Calculated properties

Formula  Space group  Method  Result
NaGaSiO₄  R3, rhombohedral  DFT (r2SCAN)  hole self-trapping energy 1.02 eV; depth of the self-trapped hole's level 2.39 eV
CuCd₂InS₄  I4̄2m, tetragonal  DFT (r2SCAN)  energy of formation -0.72 eV/atom
beta-cadmium(II) oxalate  -  hybrid DFT (HSE06)  calculated least direct gap 5.18 eV; calculated band gap with spin-orbit coupling 5.09 eV
WZn₂Ga (111)  P4/mmm, tetragonal  DFT (r2SCAN)  surface energy 0.85 J/m2